DFT results

A substitutional zinc dopant adjacent to a copper interstitial in Si (0 charge state, S = 1/2, symmetry close to Cs) was studied in DD-PBE0 on HSE06 geometries, where its net spin on all the Cu atoms equals 0.06 electrons, its net spin on all the Si atoms equals 0.86 electrons and its net spin on all the Zn atoms equals 0.08 electrons.
An O atom (bonded to 3 In; 3.94 Å from the defect) at an O vacancy holding one H (charge -1; as H on metal; the missing O was bonded to 3 In; nearest metals In at 2.0 Å, In at 2.0 Å, In at 2.2 Å, In at 3.3 Å and In at 3.8 Å) in amorphous In-Zn-O with In:Zn = 2:1 was studied in r2SCAN (remark: not checked against measurements; a learned potential made the glass; the structure isn't a minimum in HSE06; it may ionize in a larger cell; metals trap two of the electrons, and in HSE06 such forms are almost never as stable as charge +1; includes a lasting rearrangement of the glass; without the cell's charged background, about 0.2 eV higher per unit of positive charge; with the core hole its sign may differ), where its initial-state O 1s binding-energy shift (relative to its element's mean in the defect-free film) equals -0.42 eV and its initial-state O 1s binding-energy shift (relative to the same atom without the defect) equals -0.09 eV.
Within HISS, regular network Al-O bond near the interface of a-SiO2 with an a-Al2O3 overlayer (0.6 Å into the amorphous Al2O3 from interface 1, total charge 0, reaction: Al-O + H2O → Al-OH + H-O) (remark: one path at one site in one model; the bonds that change differ from those named; an end point may not be fully relaxed; more than one step, with one saddle converged; not checked against measurements) is found to have an energy of the transition state relative to the neutral site alone and H2O in the gas of 0.12 eV.
an unsupported 5-cation-layer HfO2 (111) slab cleaved from the monoclinic P21/c phase (HCl coverage of 3 per 49 Å² on each side) was studied in r2SCAN+rVV10 (remark: not checked against measurements; sensitive to the arrangement of H), where its change from the bulk in the spacing between cation layers 1 and 2 (counted from the face with the higher vacuum level) equals 0.6 %, its change from the bulk in the spacing between cation layers 2 and 3 (counted from the face with the higher vacuum level) equals 0.3 %, its change from the bulk in the spacing between cation layers 3 and 4 (counted from the face with the higher vacuum level) equals 0.0 % and its change from the bulk in the spacing between cation layers 4 and 5 (counted from the face with the higher vacuum level) equals 0.0 %.
Within PBE0-D3(BJ) on r2SCAN+rVV10 geometries, the reaction Si-O + HCl → Si-Cl + H-O of one molecule with one Si-O bond in amorphous organosilicate dielectric (SiCOH) containing one -CH3 group per silicon atom (simulated as Si22C22O33H66) (at one 1.65 Å bond selected for a low product energy, attacked Si coordinated by 3 O and 1 C, leaving O by 2 Si, Si–O–Si angle 128°) (remark: the glass is a bond-switching model) is found to have a calculated gap of the cell at Γ (before the molecule comes) of 7.60 eV, a calculated gap of the cell at Γ (with the molecule beside it, before it reacts) of 7.66 eV, a calculated gap of the cell at Γ (at the transition state) of 7.36 eV and a calculated gap of the cell at Γ (in the product) of 7.70 eV.
the P21/c monoclinic phase of Hf0.5Zr0.5O2 with Ba dopants at 6.25% of cation sites and charge-neutralizing O vacancies at 3.12% of sites (stress-free, Hf15Zr15Ba2O62 SQS supercell, one configuration) was studied in r2SCAN+rVV10, where its effective coordination number of O equals 3.3 and its mean bond length of O equals 2.132 Å.
Within HSE06 (relaxed in HSE06), hydrogen interstitial (H_i) in a-In-Ga-Zn-O with In:Ga:Zn = 1:1:4 (EF = E_CBM, μ = ½E(H2)) (remark: a learned potential made the glass; not checked against measurements) is found to have a standard deviation over sites of the formation energy (charge +1) of 0.22 eV and a standard deviation over sites of the formation energy (charge -1, counting only the hydride at -1) of 0.31 eV.
gaseous S2F2 (name: disulfur difluoride) was studied in B2GP-PLYP-D3(BJ)//ωB97X-D3(BJ), where its vertical ionization energy equals 10.92 eV, its adiabatic ionization energy equals 10.24 eV and its adiabatic electron affinity equals 1.40 eV.